First-principles data

r²SCAN run on RbSr₂BiO₅ [Immm], (1 0 0) surface plane, film thickness 4.2 Å finished: IP = 4.39 eV
MS-PBEl run on PdSeO3, neutral Se vacancy in a sheet, 40-atom cell (remark: doubtful) finished: IP = 5.23 eV